Simulation summary

1. SrAlSi (space group Cmcm): DFT (PBEsol) electron-phonon coupling constant λ 0.476, electrons' mean free path at 300 K 5.663 nm